tetragonal Fe6CoAl (space group P4/mmm)
functional: r2SCAN
ε1 at 633 nm: -3.2
ε2 at 633 nm: 18

orthorhombic RhIrGe2 (space group Pmn2_1)
functional: r2SCAN
ε1 at 633 nm: 10
ε2 at 633 nm: 17

stannite Cu2HgSnSe4
functional: r2SCAN
ε1 at 633 nm: 6.8
ε2 at 633 nm: 5.9

tetragonal MnNi9Si2 (space group P4/mmm)
functional: r2SCAN
ε1 at 633 nm: -9.3
ε2 at 633 nm: 28

tetragonal SrPd2As2 (space group P4/nmm)
functional: r2SCAN
ε1 at 633 nm: -7.2
ε2 at 633 nm: 8.4

orthorhombic Ta2NbIr (space group Ama2)
functional: r2SCAN
ε1 at 633 nm: 3.1
ε2 at 633 nm: 39

trigonal ScZrPt2Zn2 (space group P-3m1)
functional: r2SCAN
ε1 at 633 nm: -0.81
ε2 at 633 nm: 13

monoclinic La8PdZn2 (space group C2/m)
functional: r2SCAN
ε1 at 633 nm: -12
ε2 at 633 nm: 24